Simulation summary

formula, case, theory, remark, ¹⁷O quadrupolar coupling constant C_Q [MHz], quadrupolar asymmetry parameter η_Q
"a-InGaZnO4 (low density, 5.24 g/cc)", "O atom (bonded to 2 In and 1 Zn; 1.60 Å from the defect) at interstitial H (charge +1; as a hydroxyl; nearest metals Zn at 2.4 Å, In at 2.5 Å, In at 2.7 Å, In at 2.7 Å and Zn at 3.6 Å)", r2SCAN, such values missed their lab check; a learned potential made the glass, 4.20, 0.41